Formula & Symmetry & Theory & Computed energy gap [eV] \\
\hline
GdLiS2 & R-3m & revPBE0 & 3.15 \\